First-principles data

compound & case & theory & remark & Hf 4f BE shift vs. HfF4(g) (solid from EF, gas from E_vac) [eV] \\
\hline
a-HfO2 between two TaN(001) contacts & Hf atom (bonded to 5 O at 2.02 to 2.81 Å and 1 N at 2.15 Å; 2.3 Å into the amorphous HfO2 from the electrode's outer plane) in a stack & LAK ΔSCF on r²SCAN geometries & atoms' shifts narrowly missed their lab check; one small model of the interface; a final state screened by an electron from the metal, up to 1 eV under the poorly screened one; the oxide's binding energies are probably too high & -8.94 \\
monoclinic HfO2(010) between W(110) electrodes with 5.6 more O per nm² & Hf atom (bonded to 6 O at 1.99 to 2.11 Å; 2.9 Å into the monoclinic HfO2(010) from the electrode's outer plane) in a stack & PBEsol ΔSCF on r²SCAN geometries & atoms' shifts narrowly missed their lab check; one small model of the interface; a final state screened by an electron from the metal, up to 1 eV under the poorly screened one; the oxide's binding energies are probably too high & -8.46 \\
monoclinic HfO2(010) between TiN(001) electrodes with 3.7 more O per nm² & mean line of the regular Hf atoms 3 to 5.5 Å from the metal in the monoclinic HfO2(010) in a stack & r²SCAN ΔSCF & one small model of the interface; the oxide's binding energies are probably too high & -8.36 \\
Pt/a-HfO2/Pt junction with (111)-oriented electrodes & Hf atom (bonded to 6 O at 2.05 to 2.44 Å and 2 Pt at 2.99 to 3.43 Å; 3.0 Å into the amorphous HfO2 from the electrode's outer plane) in a stack & r²SCAN ΔSCF & atoms' shifts narrowly missed their lab check; one small model of the interface; the stack has a lower, rebuilt form; the oxide's binding energies are probably too high & -9.32 \\
Ti3AlC(001)/m-HfO2(001)/Ti3AlC(001) MIM structure & Hf atom (bonded to 5 O at 2.02 to 2.33 Å and 1 Al at 2.99 Å; 2.6 Å into the monoclinic HfO2(001) from the electrode's outer plane) in a stack & PBEsol ΔSCF on r²SCAN geometries & atoms' shifts narrowly missed their lab check; one small model of the interface; the stack's own moments are left out; a final state screened by an electron from the metal, up to 1 eV under the poorly screened one; the oxide's binding energies are probably too high & -8.72 \\